First-principles data

According to LAK, Mg6BiSb3 [Cm] (remark: doubtful: it includes the strain energy of another functional's geometry) has an energy of mixing from Mg3Sb2 and Mg3Bi2 in the P-3m1 structure of 3.168 meV/atom.